When Y2CuGe4 in Amm2 is calculated with DFT-r2SCAN, the Y 4d PDOS at EF (states/eV/Y atom) is 0.40, the Cu 3d PDOS at EF (states/eV/Cu atom) is 0.11, the Ge 4s PDOS at EF (states/eV/Ge atom) is 0.027 and the Ge 4p PDOS at EF (states/eV/Ge atom) is 0.20.